DFT results

At the revPBE level, a (001) slab of rock salt manganese monosulfide (slab thickness = 20.4 Å) (remark: not the ground state) shows a vacuum work function of 3.90 eV.